crystal & system & method & remark & stable defect charge state q from VBM to CBM of Si [e] \\
\hline
interstitial F near the interface of HfO2/SiO2 on Si(001) (model 2) & 0.2 Å into the amorphous SiO2 from interface 3, the second interface of SiO2 with HfO2, bonded to 1 Hf at charge -1 & HISS & one site in one model; shallow levels aren't counted & -1 \\
interstitial O near the interface of Hf0.5Zr0.5O2/SiO2 on Si(001) & 3.2 Å into the amorphous Hf0.5Zr0.5O2 from interface 3, the second interface of SiO2 with Hf0.5Zr0.5O2, bonded to 1 Hf + 2 Zr at charge -2 & TASK & one site in one model; shallow levels aren't counted & -2 \\